tetragonal MgCdHg$_{2}$Te$_{4}$ [P$\bar{4}$2m, #111]; PBEsol; volume: 34.1 Å³ per atom
trigonal CrHfAs$_{2}$ [P$\bar{3}$m1, #164]; LDA; energy of formation: -0.55 eV per atom
tetragonal PtB [P4/nmm, #129]; TM (remark: doubtful: the k-mesh, or the interpolation on it, may be too coarse); mean Fermi velocity: 4.200 10⁵ m/s
trigonal LiIrO$_{2}$ [P$\bar{3}$m1, #164]; LDA (remark: without LO-TO splitting); top optical phonon: 545 cm⁻¹
Al3PAs2 [I-4m2]; r2SCAN (remark: doubtful: two programs disagree under PBEsol); lattice thermal conductivity along the c axis at 300 K: 46.27 W/(m K)
Al3GaC2O2 [Fmm2], +1.6% uniaxial strain along [010]; r2SCAN (remark: without LO-TO splitting); top optical phonon: 825 cm⁻¹
trigonal K$_{3}$Ta$_{2}$BiO$_{9}$ [P$\bar{3}$m1, #164]; r2SCAN; energy of formation: -2.36 eV per atom
tetragonal Cd$_{4}$S$_{3}$Se [I4/mmm, #139]; r2SCAN; lowest optical phonon at the zone centre (negative if imaginary): 52.17 cm⁻¹
trigonal NiSe$_{2}$ [P$\bar{3}$m1, #164], biaxially strained by -1.2% in the (0001) plane; vdW-DF-cx (remark: without LO-TO splitting); top optical phonon: 278 cm⁻¹
tetragonal Hf$_{2}$LiIn [P4/mmm, #123]; HSE06; density of states within about 0.2 eV of the Fermi level: 0.369 states/eV per atom; mean Fermi velocity: 3.678 10⁵ m/s; shear modulus (Hill average): 42.78 GPa; Young's modulus (Hill average): 110.7 GPa; elastic constant C11: 119.9 GPa; elastic constant C12: 65.94 GPa
Sr2MgAs2 [Cmc21]; r²SCAN+rVV10 (remark: doubtful: it includes the strain energy of another functional's geometry); energy of formation: -1.28 eV per atom
rhombohedral COS [R3m, #160], pressurized to 4.5 GPa; r²SCANh; calculated band gap: 5.32 eV